Calculated properties

When tin incorporated on the gallium sublattice in orthorhombic Al3As2GaP2 in Cmm2 (1 in 4) is calculated with HSE06 hybrid DFT, the computed largest energy gap near the Fermi level is 1.796 eV and the computed gap between the highest occupied and lowest unoccupied levels is 0.000 eV.
When monoclinic CdCuGaS3 in Cm is calculated with r2SCAN meta-GGA (remark: doubtful), the directionally averaged hole effective mass (harmonic mean) is 0.397 m_e.